Calculated properties

HSE06 on r2SCAN geometries predicts that an O atom (neighbours Zn at 1.91 Å (which has 3 O), Zn at 2.01 Å (4 O), Zn at 2.05 Å (4 O), Zn at 2.08 Å (4 O); 3.82 Å from the defect) at an O vacancy holding one H (charge 0; as H on metal; the missing O was bonded to 5 Zn; nearest metals Zn at 2.0 Å, Zn at 2.2 Å, Zn at 2.2 Å, Zn at 2.4 Å and Zn at 2.4 Å) in gallium zinc oxide (amorphous, 1 Ga per 5 Zn) (remark: not checked against measurements; a learned potential made the glass; it may ionize in a larger cell; this form is never the stable one in HSE06) has a ¹⁷O isotropic hyperfine coupling constant of -49.7 MHz, a smallest-magnitude ¹⁷O A-tensor principal component of -39.3 MHz, a principal ¹⁷O hyperfine coupling constant of intermediate magnitude of -39.8 MHz and a largest-magnitude principal value of the ¹⁷O hyperfine tensor of -69.9 MHz.
HSE06 on r2SCAN+rVV10 geometries predicts that antipolar orthorhombic (Pbca) ZrO2 doped with 12.5 cat.% Gd, charge-compensated by oxygen vacancies on 3.12% of the O sites (fully relaxed Zr28Gd4O62 supercell, one special quasi-random structure) (remark: not checked against measurements; 4f levels left out) has a theoretical band-gap energy (counting any defect levels) of 5.20 eV.
optB88-vdW//rev-vdW-DF2 predicts that the reaction Al(CH2CHCH2)(CH3)* → Al(CH2CHCH2)* + CH3* on Al/Rh-terminated RhAl(110) (remark: this method puts whole depositions too far uphill) has a reaction energy at infinite separation of the adsorbed species of 0.43 eV.
DFT-HSE06 predicts that a Si-site vacancy (V_Si) in zircon (ZrSiO4) (charge -1, spin 1/2, about C1 symmetry, nucleus: O with 1 O at 1.31 Å, part of the defect and with the most spin) (remark: the state is in doubt) has an isotropic hyperfine parameter a for ¹⁷O of -58.3 MHz, a ¹⁷O anisotropic hfi parameter (A∥ − a)/2 of -115 MHz, a ¹⁷O quadrupole coupling constant of 18.9 MHz, an electric field gradient asymmetry parameter of 0.56, a Voronoi atomic spin population ρ of 0.668 electrons and a s-orbital spin population in the atom's PAW sphere of 0.012 electrons.
r2SCAN+rVV10 gives the reaction O-SiH2I* + H2O → O-SiH2(OH)* + HI (co-reactant's ligand exchange; following O-H* + SiH2I2 → O-SiH2I* + HI; the grafted Si is bonded to one O of the surface) on amorphous InGaZnO4 surface with an OH density of 6.9 nm⁻² (periodic surface cell, 1.16 nm²) (remark: not checked against measurements; one patch of a glass that a learned potential made) a reactant adsorption energy (negative if bound) of -1.04 eV, an E(separated products) − E(separated reactants) of -0.01 eV, an overall reaction energy at the best site found, separated reactants to separated products of -0.38 eV, a pre-desorption reaction energy, from separated reactants to adsorbed products of -0.55 eV and a desorption energy of the gas-phase product of 0.54 eV.
DFT-r2SCAN predicts that F replacing C neighboring a C-site vacancy (F_C–V_C) in 4H-silicon carbide (4H host, C1-symmetric defect of net charge -1) has a d(F–Si) at the defect of 1.614 angstrom and a net μ_spin of 0 μ_B.
DFT-PBEsol gives wurtzite ZnO with 25% Ca on the cation sublattice (fully relaxed Zn36Ca12O48 supercell, one special quasi-random structure) (remark: not checked against measurements) a thickness-extensional coupling factor squared, k_t² of 18.4 %.
optB88-vdW//rev-vdW-DF2 predicts that IrCl(CO)3(a) + AlH3(a) → Ir(CO)3(a) + AlH3Cl(a) on an Ir(111) surface (remark: the same calculation in rev-vdW-DF2 missed its lab check; a bond is so stretched that an adsorbate may be little more than its pieces; the barrier may be far too high, as the path may not begin at the reactant's lowest pose; no saddle, as the path falls straight to the products) has an E_max(proposed path) − ΣE(separately adsorbed reactants) of 0.68 eV.
r2SCAN+rVV10 with PBEsol's Born charges and ε∞ predicts that perovskite-type KTaO3 ((001) film at +2% biaxial strain, space group Amm2, pseudocubic axes a ≤ b, single domain at 0 K and fixed strain) (remark: this method missed its lab check; the cell is polar, so this may be a frozen ferroelectric's response; the soft mode is very sensitive to the pseudopotentials) has an isotropic average of the static dielectric tensor of 43.4, a static relative permittivity along the film normal of 49.9, an εs along a of 40.1, a static relative permittivity along the b axis of 40.2 and a zero-frequency relative permittivity for E ∥ c of 49.9.
optB88-vdW//rev-vdW-DF2 predicts that the reaction AlF3* → AlF2* + F* on Mo(321) (remark: the same calculation in rev-vdW-DF2 missed its lab check) has an energy barrier for the surface reaction from the adsorbed initial state of 0.36 eV and an apparent activation energy relative to the gas-phase reactant of -2.29 eV.
optB88-vdW//r2SCAN+rVV10 predicts that tetrakis(dimethylamido)hafnium adsorbed on a full inhibitor layer of butanethiol (bound by BuSH + OH* → C4H9S* + H2O; 2.7 per nm²) on amorphous TiO2 surface with an OH density of 4.1 nm⁻² (simulation cell cross-section 1.46 nm²) (remark: not checked against measurements; one patch of a glass that a learned potential made) has an adsorption energy of the intact molecule, negative when bound of -2.02 eV.
detailed balance with unit sticking on optB88-vdW//rev-vdW-DF2 predicts that CH2CHCHCO(ads) on Rh(111) (remark: the same calculation in rev-vdW-DF2 missed its lab check on binding energies) has a log10(k_des/s⁻¹) at 200 °C of -10.6, a log10(k_des/s⁻¹) at 300 °C of -5.3 and a log10(k_des/s⁻¹) at 400 °C of -1.7.
DD-r2SCAN gives La replacing Hf neighboring an interstitial H atom (La_Hf–H_i) in monoclinic hafnia [P21/c] (N↑ − N↓ equivalent to 1 μB at q = +1 and 0 μB at q = 0, higher-lying local minimum at q = 0) a mass-weighted atomic displacement between the relaxed +1 and 0 charge states of 3.69 amu^½ Å and a peak atomic displacement for the +1/0 charge-state pair of 0.22 angstrom.
optB88-vdW//rev-vdW-DF2 predicts that the reaction Cu(s) + Zn(C2H5)2(g) → CuZn(s) + 3/2 C(s) + 5/2 CH4(g) (remark: this method missed its lab check, putting depositions too far uphill) has an electronic energy change of the reaction, ΔE of -2.42 eV, a reaction Gibbs energy at 200 °C with all gaseous species at partial pressures of 1 bar of -3.21 eV, a reaction Gibbs energy at 300 °C with all gaseous species at partial pressures of 1 bar of -3.36 eV and a reaction Gibbs energy at 400 °C with all gaseous species at partial pressures of 1 bar of -3.49 eV.
ωB97M-V/C-PCM//B3LYP-D4 gives OH⁻-mediated W–O bond scission in the WO3 model cluster WO2(OH)-OWO2OH in water (1 further explicit water, etchant at 1 mol/L, hydrolysis) (remark: this method missed its lab check; includes the metal's uptake of water; the metal may hold too few waters; with so few waters the separated reactants lie too high, so the etchant seems too reactive; forms with a further bridge, which can be much lower, were left out) a complexation free energy at 25 °C (reactant complex minus separated reactants) of -133.2 kJ/mol, a Gibbs energy of activation Δ‡G from separated reactants (tungsten–oxygen bond cleavage, T = 25 °C) of -151.0 kJ/mol and a G_rel of the product complex (25 °C, reference: infinitely separated reactants) of -144.7 kJ/mol.
r2SCAN + a Boltzmann size-effect model predicts that D019 SnNi3 ((10-10)-oriented single crystal, current in the (10-10) plane at 90° to [0001], completely diffuse boundary scattering at the surfaces) (remark: not checked against measurements; its bulk resistivity comes from a calculation that missed its lab check) has a 295 K resistivity of a square nanowire, 5 nm × 5 nm cross-section of 62.6 uOhm cm, a 295 K resistivity of a square nanowire, 10 nm × 10 nm cross-section of 39.9 uOhm cm and a 295 K resistivity of a square nanowire, 20 nm × 20 nm cross-section of 28.2 uOhm cm.
harmonic transition-state theory on RPBE//rev-vdW-DF2 predicts that acac transfer from adsorbed Al(acac)I2 to the Al/Co-terminated CoAl(110) surface to leave adsorbed AlI2 (acac: acetylacetonate) (remark: an adsorbate has partly split; the program warned about an electronic state; the barrier may be far too high, as the path may not begin at the reactant's lowest pose) has a log10(k1/s⁻¹), forward step, T = 200 °C of -13.3, a log10(k1/s⁻¹), forward step, T = 300 °C of -9.0 and a log10(k1/s⁻¹), forward step, T = 400 °C of -6.0.
ωB97M-V//ωB97X-D3(BJ) predicts that gaseous MoOCl(NH2) (name: amidochlorooxomolybdenum) (remark: a ground state's spin is unsure) has a Mo 4d contribution to the hole orbital after ionisation without geometry relaxation of 60 %, a N 2p contribution to the hole orbital after ionisation without geometry relaxation of 20 %, a Cl 3p contribution to the hole orbital after ionisation without geometry relaxation of 12 % and an rms radius of the orbital vacated by ionization without geometry relaxation of 1.6 angstrom.
r2SCAN molecular dynamics gives one impact of a neutral 15 eV Ar atom on Si(100)-2×1 fully covered by F-Si-Si-F dimers (incident along the normal, on a line that passes 1.31 Å from Si 2.5 Å below the top and 0.63 Å from Si 3.9 Å below the top, slab at 0 K) (remark: not checked against measurements; one trajectory, not a mean) a no. of slab bonds still broken at the end of 0.00.
ωB97M-V without VV10//ωB97X-D3(BJ) gives gaseous TaF5(NCMe) (name: (acetonitrile)pentafluorotantalum) (remark: not checked against measurements) an electronic contribution to the mean static polarizability of 10.5 Å3.
DFT-r2SCAN gives an O atom (bonded to 1 In and 3 Zn; 3.10 Å from the defect) at an O vacancy holding one H (charge +1; as H on metal; the missing O was bonded to 2 In and 2 Zn; nearest metals Zn at 2.2 Å, In at 2.2 Å, Zn at 2.6 Å, Zn at 2.6 Å and In at 2.7 Å) in amorphous 5:1:6 indium-gallium-zinc oxide (remark: such values missed their lab check; a learned potential made the glass) an electric quadrupole coupling constant C_Q of the O-17 nucleus of -2.62 MHz and a quadrupolar asymmetry parameter ηQ of 0.58.
rev-vdW-DF2//r2SCAN+rVV10 predicts that the etch step (*N)3SiF + HCl(g) → (*N)2SiClF + *NH (HCl breaking the Si-N back bond) on amorphous Si3N4 with F and NH surface densities of 4.3 and 4.3 nm⁻², respectively (Si site, starting coordination 1 F (1.58 Å) + 3 N (1.73, 1.77, 1.80 Å), rupture of the 1.77 Å bond, lateral cell area 1.16 nm²) (remark: not checked against measurements; one patch of a glass that a learned potential made; one site of one small amorphous model; the surface is metastable, as it has a lower form) has an E_ads of the reactant (negative if bound) of -0.39 eV and a reaction energy E_rxn of product formation at the best site located, referenced to infinitely separated reactants of -1.29 eV.
ωB97X-D3(BJ) gives TS(MoO2I2 + SiH4 → MoO2(SiH3)I + HI, gas-phase silylation) (on the singlet potential energy surface) a breaking Mo–I bond length of 3.05 angstrom, a bond order (Mayer) of the Mo–I bond undergoing cleavage of 0.47, a breaking H–Si bond length of 2.10 angstrom, a bond order (Mayer) of the H–Si bond undergoing cleavage of 0.11, a forming Mo–Si bond length of 2.62 angstrom and a Mayer bond order of the developing molybdenum–silicon bond of 0.80.
r2SCAN-D4//ωB97X-D3(BJ) predicts that the reaction TaCl2I(g) + e⁻ → TaCl2⁺(g) + I(g) + 2e⁻ (remark: not checked against measurements; includes a large, rough spin-orbit shift; a ground state's spin is unsure) has a thermodynamic threshold energy at 0 K of 11.07 eV.
B2GP-PLYP-D3(BJ)//ωB97X-D3(BJ) predicts that gaseous Ni(OH)⁺ (triplet, cation of: hydroxonickel) (remark: the singlet is spin-contaminated, so the true gap is probably about twice this) has a relative electronic energy of the singlet (triplet = 0) of 0.51 eV.
HSE06 on r2SCAN geometries predicts that Sn-doped GaAs (F-43m, 6.25% of Ga sites substituted, 1.4×10²¹ cm⁻³) (without spin-orbit coupling, periodic arrangement of neutral dopant atoms, undoped bulk r2SCAN cell dimensions) (remark: this method missed its lab check; the sampled k-points may miss some valleys) has an upward shift of the absorption onset energy (pristine host, same electron density, uniform neutralising background) of 0.875 eV, a m*e,opt of the undoped host at matched carrier density with jellium compensation of 0.233 m_e and a Drude plasma frequency of the pristine host with the same electron concentration and a uniform compensating background of 2.85 eV.
LC-ωPBE-D3(BJ)/SMD//B3LYP-D4 gives the aqueous cleavage of the Ge-Si bond of Ge(SiH3)F2-SiH3 (a cluster model of SiGe) by OH⁻ (3 further explicit waters, etchant at 1 mol/L, associative path) (remark: this method missed its lab check) a complexation free energy at 25 °C (reactant complex minus separated reactants) of 26.3 kJ/mol, a G(adduct intermediate) − G(separated reactants) at 25 °C of -38.8 kJ/mol, a free-energy change from the separated reactants to the second transition state (Ge–Si bond scission accompanied by hydrogen transfer) at 25 °C of 86.6 kJ/mol and a G_rel of the product complex (25 °C, reference: infinitely separated reactants) of -71.7 kJ/mol.
r2SCAN+rVV10 gives initially bare amorphous Al2O3, after replacing 2.7 O per nm² by 2 Cl each (1.11 nm² cell) (remark: a rebuilt layer, which a real surface needn't reach; one patch of a glass that a learned potential made) a back bonds broken per computational cell of 1.
PBE0-D3(BJ)/SMD//B3LYP-D4 predicts that Si nitride Si-N bond cleavage by HF + H3O⁺ (Si(NH2)F2-NH2 cluster, water as solvent) (associative reaction path, 1 M etchant as a preformed complex, 3 added explicit waters) (remark: this method missed its lab check; the change with temperature is unreliable; ωB97M-V's Si-N barriers are far below those from measured etch rates) has a base-10 logarithm of the per-bond Eyring rate in s⁻¹ at 80 °C and a pre-associated etchant concentration of 1 mol L⁻¹ of 1.9.
DFT-PBEsol gives HfO2 (polar orthorhombic Pca2₁) doped with Er on 6.25% of the cation sublattice and charge-balanced by vacancies on 1.56% of O sites ((001)-oriented film, ε = +2% (biaxial), one Hf30Er2O63 special quasirandom structure, monodomain, x1 along the long cell axis, x3 along P referenced to fluorite) (remark: not checked against measurements) an elastic constant C11 of 256 GPa, an elastic constant C22 of 353 GPa, an elastic constant C33 of 342 GPa, an elastic constant C23 of 108 GPa, an elastic constant C13 of 77 GPa and an elastic constant C12 of 83 GPa.
DFT-HSE06 gives aluminum on the zinc site near the interface of a-Al2O3 on a-InGaZn4O7 (at a depth of 6.7 Å in amorphous InGaZn4O7 from interface 1) (remark: one site in one model; shallow levels aren't counted) a most stable charge state over the full EF range of the a-InGaZn4O7 bandgap of 1 e.
rev-vdW-DF2 gives NH2 on Ru(0001) with 5.9 preadsorbed O atoms per nm² (cell cross-section 1.02 nm^2) a smallest bond length between N of the adsorbate and Ru of the surface of 2.12 angstrom and a maximum N–H bond distance in the adsorbate of 1.03 angstrom.